CuAl31O48 [R3]; DFT (r2SCAN); formation energy per atom -3.22 eV/atom